Simulation summary

1. Sc₃NiGa₃Si₂ (P31m), Ni_Si⁰, 27-atom host supercell, chemical potentials taken from the elemental phases: HSE06 (remark: doubtful: it includes the strain energy of another functional's geometry) formation energy -0.48 eV
2. Cd₄Al₆O₁₂S (I4̄3m), Va_O⁰, simulation box of 46 atoms: HISS calculated widest gap in the density of states around E_F 3.548 eV, calculated HOMO-LUMO gap 3.548 eV